Na2LiAs (R3m), temperature: 300 by Boltzmann equation in PET-MAD, on a structure that the potential relaxed and DFT didn't -> share of the lattice thermal conductivity that is tunnelling between modes at 300 K by the Boltzmann equation in a learned potential 7.74 %, share of the heat-carrying phonons' scattering that is by four-phonon collisions at 300 K by the Boltzmann equation in a learned potential 10.9 %, free path beyond which half of the heat is carried at 300 K by the Boltzmann equation in a learned potential 9.7 nm, lattice thermal conductivity along a at 300 K by the Boltzmann equation in a learned potential 2.12 W/(m K), lattice thermal conductivity along b at 300 K by the Boltzmann equation in a learned potential 2.12 W/(m K), lattice thermal conductivity along c at 300 K by the Boltzmann equation in a learned potential 1.43 W/(m K)
CuMgVO4(OH) (P212121, No. 19), element: Mg by harmonic phonons (r2SCAN, with PBEsol+U's Born charges) -> lowest optical phonon at Γ (negative if imaginary) by r2SCAN 85 cm⁻¹, highest phonon at Γ without the LO shift by r2SCAN 3357 cm⁻¹, lowest phonon among the waves that double the cell (negative if imaginary) by r2SCAN 53 cm⁻¹, most imaginary phonon (negative, or 0 if there is none) by r2SCAN 0 cm⁻¹, top of the phonon spectrum by r2SCAN 3395 cm⁻¹, mean phonon frequency by r2SCAN 533 cm⁻¹
Li2Si (Pnma, No. 62) by r2SCAN, for the best-conducting or the mean polarisation -> energy of the lowest plasmon for the best-conducting or the mean polarisation 13.78 eV
Ca5Sm2Rh (R-3m, No. 166) by r2SCAN, for the best-conducting or the mean polarisation -> energy of the lowest plasmon for the best-conducting or the mean polarisation 9.62 eV
beta-MnTe2O5, (001) face by r2SCAN+U -> surface energy 0.35 J/m²
HfVMo (Imma, No. 74) by r2SCAN meta-GGA -> shear modulus 53 GPa, Young's modulus 146 GPa
Hf5PtBi2 (I4/mcm), gap: HSE06 by Meep, on r2SCAN -> mask's difference in best focus between two pitches 6.4 nm, contrast of the mask's dense lines 94.2 %
KGeB3 (R-3m) by r2SCAN meta-GGA -> net magnetic moment 0.00 μB per atom
Al2WSiON4 (P63mc, No. 186) by Boltzmann equation in r2SCAN+rVV10 -> share of the lattice thermal conductivity that is tunnelling between modes at 300 K by the Boltzmann equation in r2SCAN 0.07 %, ratio of the lattice thermal conductivity in r2SCAN with dispersion forces at 300 K in the best direction to that in the worst 20.1, lattice thermal conductivity in its worst direction at 300 K by the Boltzmann equation in r2SCAN 9.54 W/(m K), mean width of the phonons, as a share of their frequency, in r2SCAN with dispersion forces at 300 K 0.2 %, mean lattice thermal conductivity at 300 K by the Boltzmann equation in r2SCAN 130.95 W/(m K)
Ta2Nb2C3S2 (P-3m1, No. 164), gap: HSE06 by Meep, on r2SCAN+D4 -> mask's difference in best focus between two pitches 5.4 nm, contrast of the mask's dense lines 94.4 %
Na14Cu7Ti5Sn2O28 (C2/m, No. 12) by r2SCAN+U -> bulk modulus 111 GPa
InGeSe (R-3m) by HSE06+D3 -> net magnetic moment 0.00 μB per atom
Bi2HgTe4 (R-3m, No. 166) by r2SCAN+D4 -> formation energy -0.20 eV per atom
OsAlP (Aea2, No. 41) by HSE06 with spin-orbit coupling -> band gap with spin-orbit coupling in HSE06 1.14 eV, spin splitting at the valence edge in HSE06 205 meV, linear coefficient of the valence edge's spin splitting in HSE06 1.40 eV Å, share of Rashba's pattern in the valence edge's spins in HSE06 50 %, share of the valence edge's spins on one axis in HSE06 100 %, overall share of the valence edge's spins on one axis in HSE06 100 %
Pd5BH4 (R-3m, No. 166) by linear response in r2SCAN -> electron-phonon coupling λ 0.50
wurtzite CdSe (P63mc) by HSEsol (remark: without LO-TO splitting) -> highest zone-center phonon frequency 191 cm⁻¹
BaPdF4 (P42/mmc), element: F by an NMR calculation (GIPAW in r2SCAN-L, calibrated on measured shifts) -> mean shift of ¹⁹F -327 ppm
PbRh2O4 (P21/m, No. 11) by r2SCAN meta-GGA -> formation energy -0.97 eV per atom
Ti3Mo (Immm, No. 71), (105) face by r2SCAN meta-GGA -> surface energy 2.23 J/m²
Si16C17 (P31m, No. 157) by r2SCAN meta-GGA -> volume 10.2 Å³ per atom
Ti2GeO6 (Pbcn, No. 60) by HSE06 hybrid DFT -> calculated band gap 4.03 eV
LiBaAsSe3 (P-3, No. 147) by r2SCAN+D3 -> bulk modulus 32 GPa
Sr3SnSe2S2 (Cm, No. 8) by r2SCAN+rVV10 -> density 4.39 g/cm³, cohesive energy 4.55 eV/atom
Cu3ScO6 (Cmmm, No. 65) by r2SCAN+U -> volume 10.2 Å³ per atom